r²SCAN predicts that the F(O)-F(O) associate in low quartz (SiO2) (net charge 0 e) has a Bader charge of one O atom 3.8 Å from the defect center of -1.61 e, a mean QTAIM charge q(O) of 2 atoms 3.9 Å from the centre of the defect of -1.62 e, a Bader charge of one O atom 4.0 Å from the defect center of -1.61 e, a Bader charge of one O atom 4.2 Å from the defect center of -1.61 e, a Bader charge of one O atom 4.3 Å from the defect center of -1.62 e and a Bader charge of one Si atom 4.4 Å from the defect center of 3.23 e. r2SCAN on r2SCAN+rVV10 geometries predicts that a surface O atom (bonded to 2 H and Hf; donating an H bond to F; 0.2 Å above the adsorbate-free surface's top heavy atom) beside intact adsorbed hexafluorobutadiene on hydroxylated monoclinic HfO2(-111) surface (2.3 terminal OH/nm², 2.3 bridging OH/nm²) (surface coverage 0.76 nm⁻²) (remark: a bond of the surface opens) has a net Bader charge of the oxygen atom in the ground state of -1.31 e and a Bader atomic charge q(O) in the core-hole final state, hole charge counted of -1.05 e. r²SCAN gives the point defect Ni(i) in α-Al2O3 (charge 0, atom: O with 1 Ni at 1.84 Å and 3 Al at 1.84 to 1.91 Å, 1.8 Å from the defect) a net Bader charge on O in the ground state of -1.55 e and a Δq_Bader(O) relative to the pristine bulk of 0.13 e. r2SCAN on r2SCAN+rVV10 geometries gives a surface O atom (bonded to H, Zn and Ga; donating an H bond to F; 0.5 Å below the adsorbate-free surface's top heavy atom) beside reacted HF (split into F (on Ga) and H (on O)) on a-InGaZnO4 functionalized with OH at 6.9 groups/nm² (surface coverage 0.86 nm⁻²) (remark: one small patch, and a learned potential made the glass; the surface is metastable, as it has a lower form; other products may be lower) a net Bader charge of the oxygen atom in the ground state of -1.28 e and a Bader atomic charge q(O) in the core-hole final state, hole charge counted of -0.86 e.